Calculated properties

Task: estimate the transition-state theory on rev-vdW-DF2//r²SCAN+rVV10 result for tricarbonyl(1,3-cyclohexadiene)ruthenium adsorbed on a full inhibitor layer of aniline (bound by aniline → C6H6N* + ½ H2; 1.9 per nm²) on bare ruthenium(0001) (simulation cell cross-section 1.57 nm²) (remark: not checked against measurements; with estimated vibrations).
Answer: Arrhenius activation energy of molecular desorption at 250 °C 0.62 eV, lg(k_des/s⁻¹), molecular desorption, T = 150 °C 10.6, lg(k_des/s⁻¹), molecular desorption, T = 250 °C 12.1 and lg(k_des/s⁻¹), molecular desorption, T = 350 °C 13.0

Task: estimate the transition-state theory on r²SCAN+rVV10 result for HfI4 adsorbed on β-Si3N4(0001) with 6.0 OH/nm² and 6.0 NH/nm² (simulation cell cross-section 1.50 nm²) (remark: not checked against measurements; includes a surface proton's move; the slab has a lower form).
Answer: Arrhenius activation energy of molecular desorption at 250 °C 1.46 eV, log10 A (s⁻¹), molecular desorption, 250 °C 18.3, lg(k_des/s⁻¹), molecular desorption, T = 150 °C 0.9, lg(k_des/s⁻¹), molecular desorption, T = 250 °C 4.3, lg(k_des/s⁻¹), molecular desorption, T = 350 °C 6.5 and lg(k_des/s⁻¹), molecular desorption, T = 450 °C 8.1

Q: What does transition-state theory on optB88-vdW//r²SCAN+rVV10 give for bis(cyclopentadienyl)dihydridomolybdenum adsorbed on a full inhibitor layer of bis(dimethylamino)dimethylsilane (bound by SiMe2(NMe2)2 + H* → SiC4H12N* + C2H7N; 1.8 per nm²) on amorphous Al2O3 with 7.2 OH/nm² (simulation cell cross-section 1.11 nm²) (remark: not checked against measurements; one patch of a glass that a learned potential made; the slab has a lower form; with estimated vibrations)?
A: The Arrhenius activation energy of molecular desorption at 250 °C is 0.67 eV, the lg(k_des/s⁻¹), molecular desorption, T = 150 °C is 9.0, the lg(k_des/s⁻¹), molecular desorption, T = 250 °C is 10.6 and the lg(k_des/s⁻¹), molecular desorption, T = 350 °C is 11.6.

Task: estimate the transition-state theory on rev-vdW-DF2//r²SCAN+rVV10 result for bis(ethylcyclopentadienyl)ruthenium adsorbed on a full inhibitor layer of 1,3-diisopropylimidazol-2-ylidene (bound by IiPr + H* → C9H17N2*; 0.7 per nm²) on methylated a-SiO2 (SiOCH model) with 2.8 Si-CH3 and 1.4 OH per nm² (simulation cell cross-section 1.45 nm²) (remark: not checked against measurements; one patch of a glass that a learned potential made; the slab may have a lower form; with estimated vibrations).
Answer: Arrhenius activation energy of molecular desorption at 250 °C 0.68 eV, lg(k_des/s⁻¹), molecular desorption, T = 150 °C 10.2, lg(k_des/s⁻¹), molecular desorption, T = 250 °C 11.7 and lg(k_des/s⁻¹), molecular desorption, T = 350 °C 12.8

Task: estimate the transition-state theory on rev-vdW-DF2//r²SCAN+rVV10 result for 1,2,4-triazole adsorbed on pristine TiN(100) (simulation cell cross-section 1.16 nm²) (remark: not checked against measurements).
Answer: Arrhenius activation energy of molecular desorption at 250 °C 0.93 eV, lg(k_des/s⁻¹), molecular desorption, T = 150 °C 5.8, lg(k_des/s⁻¹), molecular desorption, T = 250 °C 7.9, lg(k_des/s⁻¹), molecular desorption, T = 350 °C 9.4 and lg(k_des/s⁻¹), molecular desorption, T = 450 °C 10.4

Q: What does transition-state theory on optB88-vdW//r²SCAN+rVV10 give for methoxo(methyl)bis(methylcyclopentadienyl)hafnium adsorbed on a full inhibitor layer of acetylacetone (enol) (bound by Hacac → C5H7O2* + ½ H2; 2.7 per nm²), less one molecule per cell, on bare Cu(111) (1.48 nm² cell) (remark: not checked against measurements; with estimated vibrations)?
A: The Arrhenius activation energy of molecular desorption at 250 °C is 1.22 eV, the lg(k_des/s⁻¹), molecular desorption, T = 150 °C is 4.2, the lg(k_des/s⁻¹), molecular desorption, T = 250 °C is 7.0 and the lg(k_des/s⁻¹), molecular desorption, T = 350 °C is 8.8.

Q: What does transition-state theory on optB88-vdW//r²SCAN+rVV10 give for HfCl4 adsorbed on a full inhibitor layer of 1,2-ethanedithiol (bound by ethanedithiol → C2H4* + 2 S* + H2; 2.0 per nm²), less one molecule per cell, on bare W(110) (1.48 nm² cell) (remark: not checked against measurements; with estimated vibrations)?
A: The Arrhenius activation energy of molecular desorption at 250 °C is 1.88 eV, the lg(k_des/s⁻¹), molecular desorption, T = 150 °C is -4.1, the lg(k_des/s⁻¹), molecular desorption, T = 250 °C is 0.2 and the lg(k_des/s⁻¹), molecular desorption, T = 350 °C is 3.1.

Q: What does transition-state theory on HSE06-D3(BJ)//r²SCAN+rVV10 give for HfI4 adsorbed on a full inhibitor layer of ethanol (bound by EtOH + OH* → C2H5O* + H2O; 5.9 per nm²) on amorphous HfO2 with 6.7 OH/nm² (simulation cell cross-section 1.19 nm²) (remark: not checked against measurements; one patch of a glass that a learned potential made; with estimated vibrations)?
A: The Arrhenius activation energy of molecular desorption at 250 °C is 0.97 eV, the lg(k_des/s⁻¹), molecular desorption, T = 150 °C is 6.3, the lg(k_des/s⁻¹), molecular desorption, T = 250 °C is 8.5 and the lg(k_des/s⁻¹), molecular desorption, T = 350 °C is 10.0.

Q: What does transition-state theory on r²SCAN+rVV10 give for tetrakis(dimethylamido)hafnium adsorbed on a full inhibitor layer of aniline (bound by aniline + OH* → C6H6N* + H2O; 3.9 per nm²), less one molecule per cell, on amorphous Ta2O5 with 4.7 OH/nm² (simulation cell cross-section 1.27 nm²) (remark: not checked against measurements; one patch of a glass that a learned potential made; the slab has a lower form; with estimated vibrations)?
A: The Arrhenius activation energy of molecular desorption at 250 °C is 0.67 eV, the log10 A (s⁻¹), molecular desorption, 250 °C is 19.1, the lg(k_des/s⁻¹), molecular desorption, T = 150 °C is 11.0 and the lg(k_des/s⁻¹), molecular desorption, T = 250 °C is 12.6.

Task: estimate the transition-state theory on rev-vdW-DF2//r²SCAN+rVV10 result for MoO2Cl2 adsorbed on a full inhibitor layer of hexanethiol (bound by HexSH → C6H13* + S* + ½ H2; 2.6 per nm²) on bare molybdenum(110) (simulation cell cross-section 1.54 nm²) (remark: not checked against measurements; the inhibitors move aside, over an unknown barrier; with estimated vibrations).
Answer: Arrhenius activation energy of molecular desorption at 400 °C 2.02 eV, lg(k_des/s⁻¹), molecular desorption, T = 250 °C -1.3, lg(k_des/s⁻¹), molecular desorption, T = 400 °C 3.1 and lg(k_des/s⁻¹), molecular desorption, T = 550 °C 5.8

Q: What does transition-state theory on HSE06-D3(BJ)//r²SCAN+rVV10 give for bis(ethylcyclopentadienyl)ruthenium adsorbed on a full inhibitor layer of acetylacetone (enol) (bound by Hacac + OH* → C5H7O2* + H2O; 3.0 per nm²), less one molecule per cell, on hydroxylated m-ZrO2(-111) surface (4.5 bridging OH/nm²) (simulation cell cross-section 1.33 nm²) (remark: not checked against measurements; the reference layer relaxed to a lower form; with estimated vibrations)?
A: The Arrhenius activation energy of molecular desorption at 250 °C is 1.02 eV, the lg(k_des/s⁻¹), molecular desorption, T = 150 °C is 6.0, the lg(k_des/s⁻¹), molecular desorption, T = 250 °C is 8.4 and the lg(k_des/s⁻¹), molecular desorption, T = 350 °C is 10.0.